Task: estimate the r2SCAN+rVV10 result for a trigonal GeO₂(10-10)/fcc Pd(111) stack (remark: this method missed its lab check).
Answer: out-of-plane optical permittivity ε_∞,⊥ of the film 2.99